monoclinic hafnium oxide, tin-oxygen pair (Sn_Hf–O_i) by HSE06 (remark: shallow levels aren't counted) => upper limit of the stable charge-state range 2 e